DFT results

Task: estimate the DFT-LDA result for BeZnS2 [#31].
Answer: computed smallest direct gap 2.626 eV

Q: What does HSEsol give for TaNb5N6 [#189]?
A: The density of states within about 0.4 eV of the Fermi level is 0.143 states/eV per atom.

Q: What does r2SCAN meta-GGA give for Pt5AlSn [P4/mmm]?
A: The volume is 16.7 Å³/atom.

Task: estimate the r2SCAN meta-GGA result for Ru3Pt [#221] (in the Fe3Pt lattice).
Answer: mean distance to the nearest neighbour 2.648 Å and mean distance from the Ru site to its 12 nearest neighbours 2.648 Å

Task: estimate the HSE06 hybrid DFT result for BaAs3 [C2/m] (+0.8% biaxial strain in the (001) plane).
Answer: energy relative to the unstrained cell 0.871 meV/atom and mean in-plane stress, positive in tension 0.634 GPa

Q: What does DFT (PBEsol) give for MgY3N [#221] (in the MgSc3N lattice)?
A: The density of states within about 0.2 eV of the Fermi level is 0.780 states/eV per atom.

Task: estimate the DFT (PBEsol) result for NaKO [#160].
Answer: elastic constant C33 34.85 GPa, elastic constant C44 15.31 GPa, Poisson's ratio (Hill average) 0.269, longitudinal speed of sound in a polycrystal 4.803 km/s, transverse speed of sound in a polycrystal 2.700 km/s and elastic Debye temperature 335.8 K

Task: estimate the PET-OMat-S (machine-learned potential) result for PdAuIn2 [#164] (biaxially strained by -1.5% in the (0001) plane).
Answer: volume 21.8 Å³/atom

Q: What does r2SCAN meta-GGA give for Bi2TaNbO8 [P2]?
A: The static dielectric constant is 55.0.

Q: What does DFT (PBEsol) give for Sc4LiCu [#65]?
A: The net magnetic moment is 0.14 μB/atom.

Task: estimate the HSE06 hybrid DFT result for Hf3VN [#221] (in the Hf3TiN lattice).
Answer: net magnetic moment 0.40 μB/atom

Q: What does HSE06 hybrid DFT give for Ga2Al2BP5 [#160]?
A: The computed smallest direct gap is 1.656 eV and the hole mass (harmonic mean over directions) is 0.286 m_e.

Q: What does PET-OMAD-S (machine-learned potential) give for LuScIn4S8 [#12] (biaxially strained by -3% in the (010) plane, cell otherwise fixed) (remark: without LO-TO splitting)?
A: The highest zone-center phonon frequency is 325 cm-1.

Task: estimate the SCAN result for Ni2STe [#115] (in the Cu2STe lattice).
Answer: computed band gap 0.00 eV

Task: estimate the MACE-MPA-0+D3(BJ) (machine-learned potential) result for BiSb3Te6 [#6].
Answer: volume 32.2 Å³/atom

Q: What does SevenNet-0 (machine-learned potential) give for Pb3In2O5Se [#123] (remark: doubtful: the cell is unstable against strain in DFT)?
A: The elastic constant C11 is 116.3 GPa, the elastic constant C12 is 114.3 GPa, the elastic constant C13 is 67.13 GPa, the elastic constant C33 is 80.25 GPa and the elastic constant C44 is -12.47 GPa.

Task: estimate the OFR2 result for Mg5ZnO6 [R32] (+0.5% biaxial strain in the (0001) plane).
Answer: energy relative to the unstrained cell 0.389 meV/atom and mean in-plane stress, positive in tension 1.282 GPa

Task: estimate the SCAN0 result for SbAs3S2Se4 [#8].
Answer: computed band gap 1.74 eV

Q: What does DFT (PBEsol) give for IrCu3 [#25]?
A: The formation energy is 0.12 eV/atom.

Task: estimate the PET-OMat-S (machine-learned potential) result for MoAu6Al [#123] (remark: not the ground state).
Answer: shear modulus (Hill average) 9.78 GPa, Young's modulus (Hill average) 28.59 GPa, elastic constant C11 134.7 GPa, elastic constant C12 121.2 GPa, elastic constant C13 121.5 GPa and elastic constant C33 134.2 GPa

Task: estimate the DFT (PBEsol) result for ZnCd3O8 [#148].
Answer: hole mass (harmonic mean over directions) 1.120 m_e, shear modulus (Hill average) 42.82 GPa, Young's modulus (Hill average) 115.6 GPa, highest zone-centre vibration of the computed cell 885.1 cm⁻¹, energy of mixing from ZnO2 and CdO2 in the Pa-3 structure 19.29 meV/atom and Poisson's ratio (Hill average) 0.349

Q: What does optB88-vdW give for VRuPt2 [#123] (in the VFePt2 lattice)?
A: The density of states within about 0.2 eV of the Fermi level is 1.062 states/eV per atom and the mean Fermi velocity is 2.941 10⁵ m/s.

Task: estimate the WC result for Hf2MoIn [#123] (pressure: 2 GPa).
Answer: volume 19.3 Å³/atom

Q: What does DFT (PBEsol) give for Ba2CuZn [#160]?
A: The resistivity times mean free path, ρλ (mean over directions) is 17.97 10⁻¹⁶ Ω m², the resistivity times mean free path, ρλ (in the basal plane) is 15.36 10⁻¹⁶ Ω m², the resistivity times mean free path, ρλ (along c) is 27.23 10⁻¹⁶ Ω m², the Poisson's ratio (Hill average) is 0.320, the longitudinal speed of sound in a polycrystal is 2.250 km/s and the transverse speed of sound in a polycrystal is 1.159 km/s.